{"compound": "triclinic Ga2Ag2SeS3", "space_group": "P1", "system": "P1 ordered phase, 50% dissimilar pairs", "method": "PBEsol", "formation enthalpy [eV/atom]": -0.35}